Calculated properties

Formula & Case & Theory & Remark & Mean bond length in cation plane 7 from the P+ surface [angstrom] & Mean bond length in cation plane 8 from the P+ surface [angstrom] \\
\hline
a free-standing (101) film of 8 cation layers cut from polar orthorhombic (Pca21) HfO2 & polar axis c, at -1.5% biaxial strain, with 1 × (OH⁻ added on the positive face and H⁺ added on the negative face) per 35 Å² cell & r²SCAN+rVV10 & not checked against measurements & 2.111 & 2.060 \\
unsupported (011) nanosheet comprising 8 cationic layers of orthorhombic Pca21-Hf₀.₅Zr₀.₅O₂ & polar axis c, Hf and Zr in alternate planes, with 3 H2O taken up on each face per 37 Å² cell & r²SCAN+rVV10 & not checked against measurements & 2.127 & 2.121 \\
unsupported (101) nanosheet comprising 8 cationic layers of orthorhombic Pca21-ZrO₂ & polar axis c, 1×2 cell, with 3 × (OH⁻ added on the positive face and H⁺ added on the negative face) per 74 Å² cell & r²SCAN+rVV10 & not checked against measurements & 2.140 & 2.081 \\